Task: estimate the r2SCAN+D3(BJ) result for a BeAg₂SnS₄(100) slab in I4̄ (5.6 Å film).
Answer: calculated lowest direct band-gap energy E_dir 2.394 eV